LAK on r2SCAN geometries predicts that an In atom (bonded to 5 O; 3.48 Å from the defect) at interstitial H (charge -1; as a hydroxyl; nearest metals Zn at 2.4 Å, Zn at 2.5 Å, In at 2.6 Å, Zn at 3.0 Å and Ga at 3.4 Å) in amorphous InGaZnO4 (a-InGaZnO4) (remark: such values missed their lab check, which had only other elements; a learned potential made the glass; metals trap two of the electrons, and in HSE06 such forms are almost never as stable as charge +1) has a ¹¹⁵In NQCC (C_Q) of 203 MHz.